Simulation summary

AlW₂Mo₃ (P4/mmm, no. 123) by PET-OMat-S (machine-learned potential) -> softest optical mode frequency at q = 0 (negative if unstable) 84.23 1/cm
In₇N₃As₃Sb (Imm2, no. 44), -2.4% uniaxial deformation along [001] by r2SCAN+D3(BJ) -> V/N 22.5 Å³/atom